crystal; space group; system; theory; remark; energy relative to the C2/m ordering [meV atom⁻¹]
Ag₂BiGaSe₄; #1; Cm-type ordering; WC; doubtful: it includes the strain energy of another functional's geometry; 17.84
Hf₄CN₂; #1; ordered P1 structure with 75% unlike-atom pairs; optPBE-vdW; doubtful: it includes the strain energy of another functional's geometry; -19.81
FePt3Ni2; P-1; P-1 order; HSE06; doubtful: it includes the strain energy of another functional's geometry; -23.50
Rb2BaZn2S4; P-1; P-1 order with 25% unlike pairs; BLYP; doubtful: it includes the strain energy of another functional's geometry; 65.98
WSn₂S₄Se₂; #2; P1̄-type ordering; HSE06; doubtful: it includes the strain energy of another functional's geometry; -91.52
ordered Mg₀.₅Zn₀.₂₅Cd₀.₂₅O; #2; -; LDA (VWN); doubtful: it includes the strain energy of another functional's geometry; 0.087
ordered Sn₀.₅Ge₀.₅Se; #12; -; PBEsol; -; -5.943
PtNb2S6; P-1; P-1 order; r2SCAN+D3(BJ); doubtful: the cell's symmetry or starting geometry may have kept it from a lower structure; 0.483
CdClI; #10; -; MACE-MPA-0+D3(BJ) (machine-learned potential); -; 3.773
Sb4As2SeS2; P1; Cm order; PBEsol; -; -4.890
La₄Y₂Ge₃Se₃; #8; -; r2SCAN+D3(BJ)+SOC; doubtful: it includes the strain energy of another functional's geometry; -4.009
V₁₀NbW; #12; Immm-type ordering; PET-MAD-S 1.6 (machine-learned potential); -; -1.313